DFT results

transition-state theory on optB88-vdW//r2SCAN+rVV10 predicts that the reaction [C6H5N]H* + HfCp(NMe2)3 → [C6H5N]Hf(C5H5)(NMe2)2* + HNMe2 (HfCp(NMe2)3 = (cyclopentadienyl)tris(dimethylamido)hafnium) at a full inhibitor layer of aniline (bound by aniline → C6H6N* + ½ H2; 1.9 per nm²) on clean (0001) facet of Ru (1.57 nm² slab cell, gas phase at 10 Pa) (remark: not checked against measurements; with estimated vibrations) has a log10 k_fwd (k_fwd in s⁻¹, adsorbed reactant) at 250 °C of 2.2.
ωB97X-D3(BJ) gives the gas-phase abstraction TS for Al(CH3)2Cl + Cl → Al(CH2)(CH3)Cl + HCl (on the doublet potential energy surface) a breaking C–H bond length of 1.71 Å, a MBO(C–H) for the breaking bond of 0.22, a bond-forming Cl···H distance of 1.38 Å and a forming-bond Cl-H Mayer BO of 0.72.
r2SCAN+rVV10 with PBEsol's Born charges and ε∞ predicts that anatase TiO2 with 1 Al for Ti and 1 Sb for Ti in 16 formula units (lowest arrangement found, stress-free, space group Pmm2, the ideal anatase cell's axes a ≤ b, single domain at 0 K and fixed strain) (remark: this method missed its lab check) has a mean static relative permittivity of 38.2, a static dielectric tensor component εaa of 44.8, a static dielectric constant along b of 47.0 and a c-axis static κ of 22.9.
ωB97X-D3(BJ) gives gaseous Al(SiH3)Cl2⁺ (doublet, cation of: dichloro(silyl)aluminium) a Hirshfeld charge of the aluminum atom of 0.65 e, a Hirshfeld (stockholder) charge q on the silyl ligand of 0.44 e, a partial charge per Cl atom (Hirshfeld) of -0.05 e, a Hirshfeld spin population on the Al atom of 0.27, a silyl Hirshfeld spin population of 0.56 and a Hirshfeld Nα − Nβ for each Cl atom of 0.09.
ωB97M-V/SMD//B3LYP-D4 gives the aqueous oxidation of the Si-Si bond of SiH2(SiH3)-SiH3 (a cluster model of silicon) by H2O2 with HCl (3 further explicit waters, etchant at 1 mol/L, its parts already together, one-step oxidation) (remark: this method missed its lab check) a ΔE_elec of the reactant complex vs. separated reactants of -22.2 kJ mol⁻¹, an electronic energy of the transition state relative to the separated reactants (2 Si-O bonds form, Si-Si breaks, O-O breaks and H transfer) of 93.6 kJ/mol and an electronic energy of the exit-channel complex relative to the separated-reactant asymptote of -529.9 kJ mol⁻¹.
DFT (PBEsol) predicts that the symmetric Σ19 [1-10] (116) tilt boundary of BCC niobium (remark: not checked against measurements) has a W_sep of 4.20 J/m².
harmonic transition-state theory on r2SCAN+rVV10//rev-vdW-DF2 predicts that the loss of one H atom from adsorbed CH3CH(C)CH3 to the Al/Ni-terminated NiAl(110) surface, leaving CH3C(C)CH3* and H* (remark: the same calculation in rev-vdW-DF2 missed its lab check on barriers) has a log10 k_fwd (s⁻¹) at 200 °C of 7.1, a log10 k_fwd (s⁻¹) at 300 °C of 8.2, a log10 k_fwd (s⁻¹) at 400 °C of 9.0 and a log10 kb (s⁻¹ per site, unit coverages) at 300 °C of 5.7.
LC-ωPBE-D3(BJ)/SMD//B3LYP-D4 gives the H2O2-induced oxidation in water of the Ga–N linkage in a Ga(OH)2(H2O)–NH2 cluster representing GaN (stepwise oxidative pathway, 1 M etchant, 3 added explicit waters) (remark: this method missed its lab check; includes the metal's uptake of water; the metal may hold too few waters) a Gibbs free energy of association of the separated reactants into the reactant complex at 25 °C of 10.1 kJ mol⁻¹, a ΔG‡(TS1) relative to separated reactants (Ga–O formation + 2 H transfers, 25 °C) of 62.8 kJ mol⁻¹, a ΔG of the intermediate vs. separated reactants (bond intact, new ligand other than H2O on the metal, 25 °C) of 19.9 kJ mol⁻¹, a Gibbs free energy change from the free reactants to the second transition state (N–O bond forms as the Ga–N and O–O bonds break and hydrogen is transferred) at 25 °C of 188.4 kJ mol⁻¹ and a relative free energy of the product complex (PC) at 25 °C, with the sum of the isolated reactants set to zero of -74.9 kJ mol⁻¹.